Computed values

HfCp2Cl2 adsorbed on W(110), with half a layer of O in threefold hollows (2×1), adsorbed without dissociation, 0.88/nm²
functional: r²SCAN+rVV10
shortest Cl_ads–W_surf bond distance: 2.62 Å
shortest Hf_ads–O_surf bond distance: 2.19 Å
maximum adsorption-induced Hf–Cl bond length change: 0.341 Å
maximum adsorption-induced Hf–C bond length change: 0.056 Å